Simulation summary

Compound; Space group; Theory; Mean electron effective mass [electron masses]
BaLi2SSe2SiTe; #8; DFT-r2SCAN; 0.42
FLaO3Se; #11; DFT-PBEsol; 2.73